formula  space group  case  functional  remark  result  experiment
Ta6RhSn  Pm-3  -  PBE  -  mass density 15.03 g/cm^3; ΔE vs. competing phases 58 meV atom⁻¹; atomization energy per atom 7.34 eV per atom; total density of states (TDOS) at EF 1.24 per eV per atom  -
magnesium pyroborate (Mg2B2O5)  P-1  -  r2SCAN+rVV10  -  shear modulus G 67 GPa; modulus of elasticity 172 GPa  Mg2B2O5 (phase not stated): Young's modulus 264.6 GPa (single crystal, whiskers, presumably along whisker axis)
K2FeAuF6  Fm-3m  transition: Néel  r2SCAN+U fit to orders, Monte Carlo  -  T_N from exchange constants fitted to spin-configuration energies 30 K  -
calcium dodecaboride (CaB12)  Fm-3m  -  PBE  -  V/N 8.2 Å3/atom  -
Zr2SnO2Se4  P-3m1  -  HSE06  -  computed VBM–CBM gap 1.31 eV  -
SmCuS2  P21/c  -  HSE06  4f levels left out  computed min. direct gap 2.10 eV  -
lithium tetrafluoroaurate (LiAuF4)  P42/m  -  HSE06  -  computed VBM–CBM gap 4.84 eV  -
iron vanadate (FeVO4)  C2221  -  r2SCAN+U  -  mass density 2.25 g/cm^3; ΔE vs. competing phases 56 meV atom⁻¹  FeVO4 (P-1): density 3.68 g/cm³
Cs2CdGe  P-6m2  -  r2SCAN  -  total magnetic moment per atom 0.14 Bohr magnetons per atom  -
Li4BeP2  Pmm2  -  LAK  -  total magnetic moment per atom 0.00 Bohr magnetons per atom  -
SrCa2Tl  I-4  -  r2SCAN+rVV10  -  V/N 37.5 Å3/atom  -
Mn5O8  C2/m  -  HSE06  -  Eg (HSE06) 2.45 eV  -
boron oxyfluoride (BOF)  Pnma  -  r2SCAN+D4  -  total magnetic moment per atom 0.00 Bohr magnetons per atom  -
MgMnNi4  F-43m  -  r2SCAN  -  ΔHf -0.16 eV per atom  -
MnP4O11  P-1  -  r2SCAN+U  -  mass density 2.82 g/cm^3; ΔE vs. competing phases 5 meV atom⁻¹  -
BiVO3  Cc  -  PBE+U  -  mass density 8.00 g/cm^3  -